DFT results

| formula | space group | case | theory | remark | result |
|---|---|---|---|---|---|
| WCl5 on clean monoclinic ZrO2(-111) | - | coverage 0.75 per nm², intact | HSE06-D3//r2SCAN+rVV10 | not checked against measurements; at best metastable, as a reacted form is lower in r2SCAN+rVV10 | energy of adsorption, negative when adsorption is favorable -3.99 eV |
| NiAl | Pm-3m | - | r²SCAN | - | frozen-ion bulk modulus K (uniform strain) 180 GPa |